r²SCAN predicts that a platinum dopant on a gallium site in ordered Ga$_{0.75}$Al$_{0.25}$P [P-43m, #215] (an ordered alloy) (remark: the spin is unsure) has an unpaired electron number in the q = +2 state of 1, an unpaired electron number in the q = -2 state of 1, an unpaired electron number in the q = -3 state of 0.0, a local magnetic moment on the Pt atom in charge state +2, within its PAW sphere of 0.24 μB and a local magnetic moment on the Pt atom in charge state -2, within its PAW sphere of 0.33 μB.